| Formula | Case | Method | Remark | Result |
|---|---|---|---|---|
| the aqueous oxidation of the Si-Si bond of Si(SiH3)(OH)2-SiH3 (a cluster model of silicon) by HO2⁻ | 6 further explicit waters, etchant at 1 mol/L, multistep oxidation | r2SCAN-D4/SMD//B3LYP-D4 | this method missed its lab check | Gibbs energy of the reactant complex relative to the separated reactants (25 °C) -21.6 kJ/mol; Gibbs energy of the first transition state relative to the separated reactants (Si-O forms, 25 °C) 14.8 kJ/mol; Gibbs energy of the intermediate relative to the separated reactants (adduct, 25 °C) -7.9 kJ/mol; Gibbs energy of the second transition state relative to the separated reactants (Si-O forms, Si-Si breaks, O-O breaks and H transfer, 25 °C) -18.1 kJ/mol; Gibbs energy of the product complex relative to the separated reactants (25 °C) -549.8 kJ/mol |
| rupture of the Al-N linkage in the AlCl2(H2O)-NHAl(OH)2(H2O) cluster (a model of AlN) by H2O2 with its O-O bond intact, in water | 1 M etchant, 3 more waters treated explicitly, bond from the metal to the incoming group forms first | LC-ωPBE-D3(BJ)/SMD//B3LYP-D4 | this method missed its lab check; includes the metal's uptake of water; the metal may hold too few waters; forms with a further bridge, which can be much lower, were left out | Gibbs energy of the reactant complex relative to the separated reactants (25 °C) -17.5 kJ/mol; Gibbs energy of the first transition state relative to the separated reactants (Al-O forms and H transfer, 25 °C) 19.8 kJ/mol; Gibbs energy of the intermediate relative to the separated reactants (with the bond whole and a new group other than water on the metal, 25 °C) 5.4 kJ/mol; Gibbs energy of the second transition state relative to the separated reactants (Al-N breaks, 25 °C) 67.2 kJ/mol; Gibbs energy of the product complex relative to the separated reactants (25 °C) -46.7 kJ/mol |
| Si-Si scission by HF(aq) (Si model cluster: Si(OH)3-SiH2SiH3) | 3 added explicit waters, c(etchant) = 1 mol/L, along the associative path | ωB97M-V/SMD//B3LYP-D4 | this method missed its lab check | Gibbs energy of the reactant complex relative to the separated reactants (25 °C) 19.9 kJ/mol; Gibbs energy of the first transition state relative to the separated reactants (Si-F forms, 25 °C) 50.9 kJ/mol; Gibbs energy of the first intermediate relative to the separated reactants (adduct, 25 °C) 35.8 kJ/mol; Gibbs energy of the second transition state relative to the separated reactants (Si-Si breaks, 25 °C) 64.8 kJ/mol; Gibbs energy of the second intermediate relative to the separated reactants (with the bond broken and a new group on the center, 25 °C) 45.7 kJ/mol; Gibbs energy of the third transition state relative to the separated reactants (2 H transfers, 25 °C) 49.0 kJ/mol |
| the aqueous cleavage of the B-N bond of B(NH2)(OH)-NHB(NH2)2 (a cluster model of boron nitride) by water | 3 further explicit waters, in pure water, associative path | ωB97M-V/SMD//B3LYP-D4 | this method missed its lab check | Gibbs energy of the reactant complex relative to the separated reactants (25 °C) 16.3 kJ/mol; Gibbs energy of the first intermediate relative to the separated reactants (adduct, 25 °C) 77.7 kJ/mol; Gibbs energy of the second transition state relative to the separated reactants (3 H transfers, 25 °C) 85.9 kJ/mol; Gibbs energy of the second intermediate relative to the separated reactants (adduct, 25 °C) 8.4 kJ/mol; Gibbs energy of the third intermediate relative to the separated reactants (adduct, 25 °C) 33.2 kJ/mol; Gibbs energy of the fourth transition state relative to the separated reactants (H transfer, 25 °C) 34.2 kJ/mol |
| Si-H bond scission in Si(SiH3)(OH)2-H by OH⁻ and N(CH3)4⁺ in aqueous solution (model of silicon) | reactants plus 3 explicit H2O, preformed etchant complex conc. 1 M, associative mechanism | LC-ωPBE-D3(BJ)/SMD//B3LYP-D4 | this method missed its lab check | Gibbs energy of the reactant complex relative to the separated reactants (25 °C) -10.6 kJ/mol; Gibbs energy of the intermediate relative to the separated reactants (adduct, 25 °C) 12.4 kJ/mol; Gibbs energy of the second transition state relative to the separated reactants (Si-H breaks and H transfer, 25 °C) 34.4 kJ/mol; Gibbs energy of the product complex relative to the separated reactants (25 °C) -102.7 kJ/mol |
| aqueous cleavage of the Hf-O bond of Hf(OH)3-OZr(OH)3 (a cluster model of doped or mixed HfO2) by acid hydrolysis with H3O⁺ | 3 additional explicit water molecules, 1 M etchant, hydrolysis | r2SCAN-D4/SMD//B3LYP-D4 | this method missed its lab check; includes the metal's uptake of water; the metal may hold too few waters; forms with a further bridge, which can be much lower, were left out | Gibbs energy of the reactant complex relative to the separated reactants (25 °C) -115.3 kJ/mol; Gibbs energy of the transition state relative to the separated reactants (Hf-O breaks, 25 °C) -57.1 kJ/mol |
| the aqueous cleavage of the Si-Si bond of SiH2(SiH3)-SiH3 (a cluster model of silicon) by water | 2 further explicit waters, in pure water, direct path with no adduct | LC-ωPBE-D3(BJ)/SMD//B3LYP-D4 | this method missed its lab check | Gibbs energy of the reactant complex relative to the separated reactants (25 °C) 22.8 kJ/mol; Gibbs energy of the transition state relative to the separated reactants (Si-O forms, Si-Si breaks and H transfer, 25 °C) 163.8 kJ/mol; Gibbs energy of the product complex relative to the separated reactants (25 °C) -33.0 kJ/mol |
| cleavage of the Si–Ge bond by HF in water for the Si(GeH3)(OH)2-GeH3 cluster model of SiGe | 6 added explicit waters, c(etchant) = 1 mol/L, along the associative path | LC-ωPBE-D3(BJ)/SMD//B3LYP-D4 | this method missed its lab check | Gibbs energy of the reactant complex relative to the separated reactants (25 °C) 20.4 kJ/mol; Gibbs energy of the first transition state relative to the separated reactants (Si-F forms, 25 °C) 59.6 kJ/mol; Gibbs energy of the first intermediate relative to the separated reactants (adduct, 25 °C) 54.0 kJ/mol; Gibbs energy of the second transition state relative to the separated reactants (Si-Ge breaks, 25 °C) 67.4 kJ/mol; Gibbs energy of the second intermediate relative to the separated reactants (with the bond broken and a new group on the center, 25 °C) 51.8 kJ/mol; Gibbs energy of the third transition state relative to the separated reactants (H transfer, 25 °C) 52.6 kJ/mol |
| the aqueous oxidation of the Al-N bond of Al(OH)2(H2O)-NH2 (a cluster model of AlN) by H2O2 | 3 further explicit waters, etchant at 1 mol/L, multistep oxidation | ωB97M-V/C-PCM//B3LYP-D4 | this method missed its lab check; includes the metal's uptake of water; the metal may hold too few waters | Gibbs energy of the reactant complex relative to the separated reactants (25 °C) -2.0 kJ/mol; Gibbs energy of the first transition state relative to the separated reactants (Al-O forms and 2 H transfers, 25 °C) 42.8 kJ/mol; Gibbs energy of the intermediate relative to the separated reactants (with the bond whole and a new group other than water on the metal, 25 °C) 16.9 kJ/mol; Gibbs energy of the product complex relative to the separated reactants (25 °C) -102.1 kJ/mol |
| the aqueous cleavage of the Si-Si bond of SiF-Si at a corner of a ten-atom cage cut from silicon and capped with H, as on a (111) face (a cluster model of silicon) by water (helped by NH3) | 3 further explicit waters, etchant at 1 mol/L, associative path | ωB97M-V/C-PCM//B3LYP-D4 | this method missed its lab check | Gibbs energy of the reactant complex relative to the separated reactants (25 °C) 39.2 kJ/mol; Gibbs energy of the first transition state relative to the separated reactants (Si-O forms and H transfer, 25 °C) 54.1 kJ/mol; Gibbs energy of the first intermediate relative to the separated reactants (adduct, 25 °C) 22.0 kJ/mol; Gibbs energy of the second intermediate relative to the separated reactants (with the bond broken and a new group on the center, 25 °C) 34.9 kJ/mol; Gibbs energy of the third transition state relative to the separated reactants (H transfer, 25 °C) 54.8 kJ/mol; Gibbs energy of the product complex relative to the separated reactants (25 °C) -55.2 kJ/mol |
| aqueous cleavage of the Sn-O bond of SnF3-OSi(OH)3 (a cluster model of a silicate of Sn) by acid hydrolysis with H3O⁺ | 3 additional explicit water molecules, 1 M etchant, hydrolysis | LC-ωPBE-D3(BJ)/SMD//B3LYP-D4 | this method missed its lab check; includes the metal's uptake of water; the metal may hold too few waters; forms with a further bridge, which can be much lower, were left out | Gibbs energy of the reactant complex relative to the separated reactants (25 °C) -79.8 kJ/mol; Gibbs energy of the transition state relative to the separated reactants (Sn-O breaks, 25 °C) -24.1 kJ/mol; Gibbs energy of the product complex relative to the separated reactants (25 °C) -73.5 kJ/mol |
| Si-C scission of Si(OH)3-C2H5 by HF2⁻ in water, modelling a low-k film before or after plasma exposure | 3 added explicit waters, c(etchant) = 1 mol/L, along the associative path | ωB97M-V/C-PCM//B3LYP-D4 | this method missed its lab check | Gibbs energy of the reactant complex relative to the separated reactants (25 °C) 6.8 kJ/mol; Gibbs energy of the first transition state relative to the separated reactants (Si-F forms, 25 °C) 64.7 kJ/mol; Gibbs energy of the intermediate relative to the separated reactants (adduct, 25 °C) 48.7 kJ/mol; Gibbs energy of the second transition state relative to the separated reactants (Si-C breaks and H transfer, 25 °C) 165.5 kJ/mol; Gibbs energy of the product complex relative to the separated reactants (25 °C) -94.2 kJ/mol |
| cleavage of the Al–Sb bond by HF in water for the AlCl2(H2O)-SbH2 cluster model of AlSb | 1 M etchant, 3 more waters treated explicitly, bond from the metal to the incoming group forms first | ωB97M-V/C-PCM//B3LYP-D4 | this method missed its lab check; includes the metal's uptake of water; the metal may hold too few waters | Gibbs energy of the reactant complex relative to the separated reactants (25 °C) 2.8 kJ/mol; Gibbs energy of the first transition state relative to the separated reactants (Al-F forms and H transfer, 25 °C) 17.3 kJ/mol; Gibbs energy of the intermediate relative to the separated reactants (with the bond whole and a new group other than water on the metal, 25 °C) -29.1 kJ/mol; Gibbs energy of the second transition state relative to the separated reactants (Al-Sb breaks and 2 H transfers, 25 °C) 3.2 kJ/mol; Gibbs energy of the product complex relative to the separated reactants (25 °C) -129.4 kJ/mol |
| aqueous cleavage of the Si-O bond of Si(OH)3-OGe(OH)3 (a cluster model of SiGe's oxide) by HF2⁻ with NH4⁺ | reactants plus 3 explicit H2O, preformed etchant complex conc. 1 M, associative mechanism | ωB97M-V/C-PCM//B3LYP-D4 | this method missed its lab check | Gibbs energy of the reactant complex relative to the separated reactants (25 °C) 4.5 kJ/mol; Gibbs energy of the first transition state relative to the separated reactants (Si-F forms, 25 °C) 42.4 kJ/mol; Gibbs energy of the first intermediate relative to the separated reactants (adduct, 25 °C) 23.1 kJ/mol; Gibbs energy of the second intermediate relative to the separated reactants (adduct, 25 °C) 34.1 kJ/mol; Gibbs energy of the product complex relative to the separated reactants (25 °C) 3.9 kJ/mol |
| the aqueous cleavage of the Ge-Si bond of Ge(OH)-Si at a corner of a ten-atom cage cut from silicon and capped with H, as on a (111) face, with Si elsewhere (a cluster model of SiGe) by F⁻ | 3 further explicit waters, etchant at 1 mol/L, direct path with no adduct | ωB97M-V/SMD//B3LYP-D4 | this method missed its lab check | Gibbs energy of the reactant complex relative to the separated reactants (25 °C) 25.9 kJ/mol; Gibbs energy of the transition state relative to the separated reactants (Ge-F forms, Ge-Si breaks and H transfer, 25 °C) 148.3 kJ/mol; Gibbs energy of the product complex relative to the separated reactants (25 °C) 31.1 kJ/mol |
| HF2⁻ attack on cluster-modeled low-k organosilicate (Si(CH3)(OH)2-OSiH3) in water with Si-O bond rupture | 6 added explicit waters, c(etchant) = 1 mol/L, along the associative path | ωB97M-V/C-PCM//B3LYP-D4 | this method missed its lab check | Gibbs energy of the reactant complex relative to the separated reactants (25 °C) 18.8 kJ/mol; Gibbs energy of the first transition state relative to the separated reactants (Si-F forms, 25 °C) 69.0 kJ/mol; Gibbs energy of the intermediate relative to the separated reactants (adduct, 25 °C) 53.9 kJ/mol; Gibbs energy of the second transition state relative to the separated reactants (Si-O breaks and H transfer, 25 °C) 59.6 kJ/mol; Gibbs energy of the product complex relative to the separated reactants (25 °C) 13.0 kJ/mol |